Simulation summary

r²SCAN + transition-state theory with a kT/h prefactor gives ordinary Si–O bond in the vicinity of the interface of amorphous SiO2 on amorphous InGaZnO4 (0.1 Å into the amorphous InGaZnO4 from interface 2, total charge 0, reaction: Si-O + H2O → Si-OH + H-O) (remark: one path at one site in one model; not checked against measurements) a log10 of the forward rate constant (s⁻¹) from the ZPE-corrected barrier at 125 °C of -5.8 and a log10 of the forward rate constant (s⁻¹) from the ZPE-corrected barrier at 400 °C of 2.1.
r²SCAN+rVV10 + transition-state theory with a kT/h prefactor gives an ordinary near-interfacial Si-Si bond in atomistic model 3 of SiO2 on a Si(001) substrate (1.6 Å into the Si from interface 1, total charge 0, reaction: Si-Si + H2O → Si-OH + H-Si) (remark: one path at one site in one model; may include a change elsewhere in the stack; not checked against measurements) a log10 of the forward rate constant (s⁻¹) from the ZPE-corrected barrier at 125 °C of -22.4, a log10 of the forward rate constant (s⁻¹) from the ZPE-corrected barrier at 400 °C of -7.7, a log10(k_rev/s⁻¹) with zero-point energy correction at 125 °C of -27.0 and a log10(k_rev/s⁻¹) with zero-point energy correction at 400 °C of -10.5.